Simulation summary

Mg3La4Ge [P4/mmm]; r²SCAN; density of states within about 0.4 eV of the Fermi level 0.887 states/eV per atom
monoclinic BaAg3Sb2(100) [C2/m], t_film = 7.9 Å; r2SCAN+SOC; work function 3.47 eV
La2ScAlO6 [R3], neutral Al interstitial, 30-atom cell; PBE0 (remark: doubtful: the moment doesn't fit the electron count, so bands are partly filled on this k-mesh); calculated widest gap near the Fermi level 2.160 eV; calculated gap between filled and empty levels 0.000 eV; net spin moment of the cell 0.778 μB; largest spin moment on one atom 0.212 μB
orthorhombic Rb4IBr3F4 [Amm2]; r2SCAN-L; hole mass (harmonic mean over directions) 2.062 m_e
tetragonal Fe2Pt2PdNi3 [P4mm], neutral antisite nickel on the iron sublattice (next to 4 Ni, 4 Pd and 4 Pt), 32-atom cell, μi = μi(pure element); PBEsol; formation energy 0.24 eV
Hg5S3Se2 [C2], (100) surface, 9.5 Å film; PBEsol; mean distance to the nearest neighbour 2.440 Å; distance between the film's outermost nuclei 9.328 Å; shortest distance between two atoms 2.317 Å
tetragonal ordered W0.75Mo0.25 [P4/mmm], neutral antisite molybdenum on the tungsten sublattice (next to 4 Mo and 4 W), 32-atom host supercell; M11-L; density of states within about 0.4 eV of the Fermi level 0.373 states/eV per atom
monoclinic Co2Ag2CuRu [C2/m]; HSE06; density of states within about 0.4 eV of the Fermi level 0.338 states/eV per atom; spin polarisation near the Fermi level -29.00 %; largest spin moment on one atom 2.275 μB
orthorhombic Mn2FePdNi8 [Amm2]; r²SCAN; density of states within about 0.4 eV of the Fermi level 0.529 states/eV per atom; spin polarisation near the Fermi level -38.95 %; largest spin moment on one atom 3.760 μB
LuCu2O4 [I41/a], neutral F interstitial, 28-atom cell, from the pure elements; PBEsol (remark: doubtful); formation energy 0.26 eV
monoclinic CuZrBr6 [C2], neutral missing bromine atom (next to 1 Cu), 32-atom host supercell; BEEF-vdW; net spin moment of the cell 2.999 μB; largest spin moment on one atom 0.400 μB
M-gadolinium tantalate, substitutional tungsten on the gadolinium site, substituted fraction x = 1/4; HSE06; substitution energy 8.16 eV